PET-OMat-S+D3(BJ) (machine-learned potential) run on Ge3Sn3N8 [P-6] finished: shear modulus (Hill average) = 50.99 GPa, Young's modulus (Hill average) = 126.7 GPa, elastic constant C11 = 132.3 GPa, elastic constant C12 = 58.41 GPa, elastic constant C13 = 26.06 GPa, elastic constant C33 = 268.5 GPa
DFT-PBEsol run on tetragonal Sr4As2O (100) surface [No. 139], 7.2-Å-thick slab finished: mean distance to the nearest neighbour = 2.727 Å, distance between the film's outermost nuclei = 5.268 Å, shortest distance between two atoms = 2.409 Å